YFeGe (yttrium iron germanide) (#139), (100) face, 8.0 Å slab / HSE06 hybrid DFT / magnetic moment per atom: 0.73 μB/atom
Mn2FeGa (Fm-3m), (110) surface, 8.2 Å film / HSE06 hybrid DFT / magnetic moment per atom: 2.51 μB/atom
LaCoSb2 (P4/nmm), (100) surface, 6.5 Å film / WC / magnetic moment per atom: 0.34 μB/atom
MnV2WO8 (manganese vanadium tungsten oxide) (#65) / HSE06 hybrid DFT / magnetic moment per atom: 0.58 μB/atom
intermetallic Ti3Co2 (#123) / r2SCAN+rVV10 / magnetic moment per atom: 0.31 μB/atom
intermetallic Co2AgAl4 (#166) / MS0 / magnetic moment per atom: 0.24 μB/atom
intermetallic CaScTaIr2, thin film exposing the (100) face, ~9 Å thick, outermost Ir replaced by Cu / HSE06 hybrid DFT / magnetic moment per atom: 0.17 μB/atom
Co2InAg3Cu4 (Amm2) / HSE06 hybrid DFT / magnetic moment per atom: 0.36 μB/atom
intermetallic PdNi, thin film exposing the (11-20) face, ~8 Å thick, outermost Pd replaced by Pt / HSE06 hybrid DFT / magnetic moment per atom: 0.69 μB/atom
Fe5B2Ga (#140) / MVS / magnetic moment per atom: 1.54 μB/atom
LiFeCl4 (lithium iron chloride) (#82), (100) face, 11.1 Å slab / DFT-LDA / magnetic moment per atom: 0.83 μB/atom
Ta2NbMo3Co15Pt3 (#1) / r2SCAN meta-GGA / magnetic moment per atom: 0.49 μB/atom
intermetallic IrCoCuAl, thin film exposing the (110) face, ~8 Å thick, outermost Al replaced by Ni / HSE03 / magnetic moment per atom: 0.75 μB/atom
Mg4NiO5 (magnesium nickel oxide) (#12) / vdW-DF2 / magnetic moment per atom: 0.20 μB/atom
Mn11FePt4Pd2Ni2 (#107) / r2SCAN meta-GGA (remark: doubtful: it relaxed to a cell whose proportions differ from the given one's by over 8%) / magnetic moment per atom: 2.57 μB/atom
intermetallic RhCo3 (#123) / PBEsol+SOC / magnetic moment per atom: 1.38 μB/atom